Computed values

LuB₄ (P4/mbm, #127)
functional: r2SCAN
compression modulus: 187 GPa

CoZnS₂ (P4̄m2, #115), (100) surface plane
functional: r2SCAN
γ_surf: 0.69 J/m²

c-Zr3N4 (I-43d)
functional: r2SCAN
theoretical density: 7.04 g/cm^3
energy relative to the most stable decomposition products: 61 meV per atom
cohesive energy per atom: 6.91 eV/atom
measured: density 7.15 g/cm³ (cubic (c-Zr3N4))

V₂CaO₄ (P1̄, #2)
functional: r²SCAN+U
calculated minimum direct energy gap: 1.22 eV
measured: V2CaO4 (calcium ferrite type, Pnma): optical gap 0.07 eV (polycrystal, onset of interband conductivity, optical conductivity)

CaMn4O5 (P-1)
functional: r²SCAN+U, quasi-harmonic to first order
αV/3 (300 K, r2SCAN+U): 13.4 ppm/°C
mean linear thermal expansion coefficient from 300 to 1000 K calculated with r2SCAN+U: 14.7 ppm/°C
average Grüneisen parameter at 300 K (r2SCAN+U): 1.88
isochoric thermal pressure coefficient γV at 300 K from r2SCAN with a Hubbard U correction: 5.79 MPa/K

RuSi₂ (P4/mmm, #123), spin-orbit: if heavy
functional: r2SCAN
ρph(300 K) along the best-conducting direction (r2SCAN, SOC-corrected where applicable): 23.65 μΩ·cm
maximum-to-minimum directional resistivity ratio from r2SCAN with any spin-orbit coupling correction: 1.16
electrical resistivity due to phonon scattering at 77 K in the Ziman approximation, using r2SCAN with any correction for spin-orbit interaction: 3.32 μΩ·cm
phonon-limited TCR at 300 K (r2SCAN, including any SOC correction): 0.387 % per K
τ_Drude (300 K, r2SCAN, SOC-corrected where applicable): 13.0 fs
unscreened free-carrier plasma energy (r2SCAN meta-GGA, any SOC correction included): 3.79 eV

KNaMg2H2F4 (Immm), (100) surface
functional: r²SCAN+rVV10
γ_surf: 0.59 J/m²

TaHfCAs (P6₃mc, #186)
functional: r2SCAN
formation energy from the elements: -0.93 eV/atom